DFT results

* CCo3Y (Pm-3m, no. 221): r²SCAN formation energy from the elements -0.03 eV atom⁻¹